Calculated properties

With DFT-r2SCAN, we obtain for BiCrO3 in R3c a formation energy of -1.84 eV atom⁻¹.

With DFT-r2SCAN, we obtain for cubic Mg6 Pt5 Zn2 in Fd-3m (treated as non-magnetic) a formation energy of -0.70 eV atom⁻¹.

With DFT-r2SCAN, we obtain for orthorhombic As2 Ba1 Ni1 in Cmcm a formation energy of -0.81 eV atom⁻¹.

With DFT-r2SCAN, we obtain for trigonal Si8 Ti15 V1 in P-3m1 a formation energy of -0.64 eV atom⁻¹.

Calculations on orthorhombic Cd3 Cs2 S4 in Ccce with r2SCAN+rVV10 yield a formation energy of -1.07 eV atom⁻¹.

Calculations on monoclinic Ba4 In1 Ir3 Ni2 in P2/m with DFT-r2SCAN yield a formation energy of -0.21 eV atom⁻¹.

Calculations on hexagonal Hf2 Ni12 P7 in P-6 with DFT-r2SCAN yield a formation energy of -0.74 eV atom⁻¹.

Calculations on CO2 in Pa-3 with r2SCAN+rVV10 yield a formation energy of -1.38 eV atom⁻¹.

Calculations on Ba4ZrO6 in R-3c with DFT-r2SCAN yield a formation energy of -3.10 eV atom⁻¹.

Calculations on cubic Ba4 Fe6 O12 Se1 in I-43m with r2SCAN+U+rVV10 yield a formation energy of -2.13 eV atom⁻¹.

Calculations on tetragonal Ca7 O7 W1 in P4/nmm with DFT-r2SCAN yield a formation energy of -2.92 eV atom⁻¹.

With DFT-r2SCAN, we obtain for RbY2AsS2 in P-3m1 a formation energy of -2.04 eV atom⁻¹.

With DFT-r2SCAN, we obtain for trigonal Ag5 F2 Pd1 Pt4 in P-3m1 a formation energy of -0.38 eV atom⁻¹.

Calculations on orthorhombic B4 In1 Mo4 in Immm with DFT-r2SCAN yield a formation energy of -0.44 eV atom⁻¹.

With rev-vdW-DF2, we obtain for rhombohedral Cd1 O42 Sn27 in R3 a formation energy of -1.58 eV atom⁻¹.

With HSEsol, we obtain for tetragonal Br4 Li2 Sr1 in P4_122 a formation energy of -1.94 eV atom⁻¹.

Experimentally, CdSe (α, P63mc) has a formation enthalpy of -142 kJ/mol (298.15 K, third-law evaluation of vapour pressures, Knudsen torsion effusion). With DFT-HSE06, we obtain for CdSe in C2/m (no spin) a formation energy of -0.61 eV atom⁻¹.

With DFT-r2SCAN, we obtain for orthorhombic sodium metabismuthate in Pnma a formation energy of -1.24 eV atom⁻¹.

Calculations on Cu2SiO3 in P-42m with DFT-HSE06 yield a formation energy of -1.65 eV atom⁻¹.

Calculations on monoclinic O52 Si27 in C2 with DFT-r2SCAN yield a formation energy of -2.95 eV atom⁻¹.

Calculations on Mg12Zn7Al2 in P-3 with DFT-r2SCAN yield a formation energy of -0.05 eV atom⁻¹.

Calculations on chalcopyrite MgSiAs2 in I-42d with r2SCANh yield a formation energy of -0.44 eV atom⁻¹.

Calculations on tetragonal Cd2 Ga1 Ge2 In1 N6 in I-42d with DFT-r2SCAN yield a formation energy of -0.17 eV atom⁻¹.

With DFT-r2SCAN, we obtain for Co4Ga3Ge in R-3m a formation energy of -0.12 eV atom⁻¹.